DFT results

TaO2 [I41/a]
functional: RPBE//rev-vdW-DF2
remark: not checked against measurements
ΔHf: -2.4 eV/atom

hP12-WB2 [P63/mmc]
functional: optB88-vdW//rev-vdW-DF2
remark: not checked against measurements
ΔHf: -0.3 eV/atom

cobalt disilicide [Fm3̄m, #225]
functional: optB86b-vdW on r²SCAN geometries
ΔHf: -0.5 eV/atom
lab value: formation enthalpy -24.6 kcal/mol (298 K)

vanadium(IV) chloride [P2₁/c, #14]
functional: RPBE//rev-vdW-DF2
remark: not checked against measurements; open d shells are described poorly without a U
ΔHf: -1.1 eV/atom